Simulation summary

With DFT-HSE06, we obtain for a (010)-oriented PbCsAs surface [R3m, rhombohedral] (15.3 Å film) a computed direct gap E_g,dir of 1.016 eV.

With DFT-r2SCAN, we obtain for a (010)-oriented ZnTlLiSe2 surface [C2/m, monoclinic] (6.2 Å film) a computed direct gap E_g,dir of 2.138 eV.

Calculations on the (010) surface of InGaB2As4 [P1] (9.2 Å film) with DFT-HSE06 yield a computed direct gap E_g,dir of 1.239 eV.

Calculations on an isolated sheet of Ga2TeS [C2/m, monoclinic] (2 layers) with HISS yield a computed direct gap E_g,dir of 2.155 eV and a directionally averaged hole effective mass (harmonic mean) of 2.506 m₀.